interface between a-Ta₀.₈Dy₀.₂O₁.₉₇N₀.₂₂ and 4H-SiC
functional: r2SCAN with hybrid band edges
remark: a learned potential made the glass; this method failed a lab check: barrier for electrons; 4f levels left out
conduction band discontinuity (barrier for electrons): 0.10 eV

MgAg on Ge(110)
functional: r2SCAN with HSE06 band edges
remark: this method failed its lab check
Schottky barrier height for electrons: 0.63 eV
Schottky barrier height for holes: 0.03 eV

Pnma PtSi(101) on P-4m2 AlInP2(112) [zincblende (110)]
functional: r2SCAN+rVV10 with HSE06 band edges
remark: this method failed a lab check: a barrier's change between two metals on one substrate
Schottky barrier height for electrons: 1.13 eV
Schottky barrier height for holes: 1.06 eV

1L-α-In₂Se₃ (tetrahedral In down)/HfSiS interface
functional: r2SCAN+rVV10 with HSE06 band edges
remark: this method failed a lab check: a barrier's change between two contacts, against spectra
Schottky barrier height for electrons: 0.662 eV
Schottky barrier height for holes: 0.876 eV